Simulation summary

With HSE06 hybrid DFT, we obtain for the (001) surface of La2BiTe (I41/amd) (9.7 Å film) (remark: doubtful) a N(E) within ~0.2 eV of E_F of 0.341 states/eV per atom. With DFT (PBEsol), we obtain for the (11-20) surface of Ta2RuCoSi2 (R-3m) (7.8 Å film) a N(E) within ~0.2 eV of E_F of 0.778 states/eV per atom. With HISS+SOC, we obtain for the (100) surface of LuAu3 (Pmmn) (7.4 Å film) (remark: doubtful) a N(E) within ~0.2 eV of E_F of 0.327 states/eV per atom. Calculations on Ir₅W₄Ta(110) (#123) (3.9-Å-thick slab) with HSE06 hybrid DFT yield a N(E) within ~0.2 eV of E_F of 0.629 states/eV per atom. Calculations on Sn₂Pd₂La(010) (#12) (10.2-Å-thick slab) with DFT (PBEsol) yield a N(E) within ~0.2 eV of E_F of 0.622 states/eV per atom. With r2SCAN meta-GGA, we obtain for Ni₄GdAs₂(100) (#136) (7.2-Å-thick slab) a N(E) within ~0.2 eV of E_F of 0.798 states/eV per atom, an electron spin polarization in an energy window around E_F of -22.22 % and a highest spin magnetic moment among all atomic sites of 6.842 Bohr magnetons. Calculations on a film, in (001) orientation, of PtCo (roughly 7 angstroms thick) with DFT (PBEsol) yield a N(E) within ~0.2 eV of E_F of 1.187 states/eV per atom, an electron spin polarization in an energy window around E_F of -52.62 % and a highest spin magnetic moment among all atomic sites of 1.868 Bohr magnetons. With DFT-LDA, we obtain for Ni₃Ti₅(110) (#123) (4.2-Å-thick slab) a N(E) within ~0.2 eV of E_F of 1.400 states/eV per atom. With MS-B86bl, we obtain for the (10-10) surface of Sr6RhSb2 (P-62m) (22.5 Å film) a N(E) within ~0.2 eV of E_F of 0.617 states/eV per atom. With HSE06 hybrid DFT, we obtain for AgPd₂W(110) (#123) (7.9-Å-thick slab) a N(E) within ~0.2 eV of E_F of 0.427 states/eV per atom. Calculations on Pd₄MoNb (#47) with r2SCAN meta-GGA yield a N(E) within ~0.2 eV of E_F of 0.615 states/eV per atom. With r2SCAN meta-GGA, we obtain for a (001) film of LaAu (about 9 Å thick, with Ag for the outermost Au) a N(E) within ~0.2 eV of E_F of 1.047 states/eV per atom. With DFT (PBEsol), we obtain for the (010) surface of La3FeAu (C2/m) (7.7 Å film) a N(E) within ~0.2 eV of E_F of 1.065 states/eV per atom and a highest spin magnetic moment among all atomic sites of 0.000 Bohr magnetons. With HSE06 hybrid DFT, we obtain for Ir₂BaAs₂(100) (#139) (4.0-Å-thick slab) a N(E) within ~0.2 eV of E_F of 0.736 states/eV per atom. Calculations on VHfS₂Se₂ (#6) with HSE06+D3(BJ) (remark: doubtful: the cells may be in different spin or electronic states, so their differences needn't come from the stated change) yield a N(E) within ~0.2 eV of E_F of 0.226 states/eV per atom, an electron spin polarization in an energy window around E_F of 56.18 % and a highest spin magnetic moment among all atomic sites of 1.536 Bohr magnetons. Calculations on Ga₂NiRh₃(112̄0) (#164) (8.4-Å-thick slab) with HSE06 hybrid DFT yield a N(E) within ~0.2 eV of E_F of 0.176 states/eV per atom, an electron spin polarization in an energy window around E_F of -3.16 % and a highest spin magnetic moment among all atomic sites of 1.362 Bohr magnetons.